Q: What does the study of doping limits (r²SCAN, against HSE06's band edges) give for silver zinc gallium selenide (AgZn2GaSe4) in I-42m?
A: The n-type pinning energy below the CBM is 0.428 eV and the p-type pinning energy relative to the VBM is 0.39 eV.

Q: What does BEEF-vdW, on RPBE's structures give for the (111) surface plane of strontium niobium oxide (Sr4Nb5O15) in C2/m?
A: The ΔE_CO* (BEEF-vdW) is -1.04 eV.